Simulation summary

Co2Ni6Cu2H5 [Cmmm] | DFT-r2SCAN | volume: 8.2 Å³ per atom
LaScHfO5 [Fdd2] | DFT-r2SCAN | energy of formation: -3.81 eV per atom
Li2Cu4AuAsCl [P4/nmm] | DFT-r2SCAN | energy of formation: -0.60 eV per atom
MgZrN2 [R-3m] | DFT-HSE06 | net moment: 0.00 μB per atom
K2CoO3 [Cmce] | DFT-r2SCAN | bulk modulus: 41 GPa
MnAl8B18 [R-3m], double counting: following, bands: r2scan, kelvin: 600 | r2SCAN+DMFT at 600 K | magnetic ions' share of the states at the poorer edge of the gap by DMFT, taken as 0 if there is no gap or a wide band sets it: 0.00 %
NaAl(SeO4)2 [C2/m] | DFT-HSE06 | computed least direct gap: 5.60 eV
Mn3Cu [P4/nmm] | DFT-r2SCAN | density: 6.90 g/cm³ | energy above competing phases: 11 meV/atom | cohesive energy: 3.47 eV/atom | states at Fermi level: 0.39 per eV per atom
AgGaSnO2 [P-3] | r2SCAN+rVV10 | net moment: 0.00 μB per atom
Ga2SiN3 [P21/c] | DFT-r2SCAN | volume: 11.6 Å³ per atom
Ba3RuO5 [P4/mmm] | DFT-r2SCAN | volume: 15.6 Å³ per atom
ZrTi2O2 [Cmmm] | DFT-r2SCAN | density: 5.94 g/cm³ | energy above competing phases: 35 meV/atom | cohesive energy: 6.47 eV/atom | states at Fermi level: 0.33 per eV per atom
Cu2Sn2O5 [P1] | r2SCAN+rVV10 | energy of formation: -1.42 eV per atom
CaB2H8 [Pmna] | DFT-r2SCAN | energy of formation: -0.17 eV per atom
LaMnNi2 [Cmcm] | DFT-r2SCAN | net moment: 0.00 μB per atom
CdInSbTe [R3m], start: HSE06 | G0W0 from HSE06 with spin-orbit coupling | margin of the class by G0W0: 0.42 eV